First-principles data

LuPd$_2$Si [Pnma], (100) facet by DFT-r2SCAN -> vacuum work function 3.11 eV
Ca$_2$InPt$_2$ [C2/c], (101) facet by DFT-r2SCAN -> vacuum work function 3.47 eV
Hf$_3$P [P4$_2$/n], (101) facet by DFT-r2SCAN -> vacuum work function 3.66 eV
Fe$_6$GeV [R$\bar{3}$m], (10$\bar{1}$4) facet by DFT-r2SCAN -> vacuum work function 4.13 eV